Simulation summary

When the Be_In-Be_In complex in ZB indium monophosphide is calculated with DFT-HSE06 (remark: the host may rearrange around Be_In–Be_In(0); shallow levels aren't counted), the highest stable q is 0 e.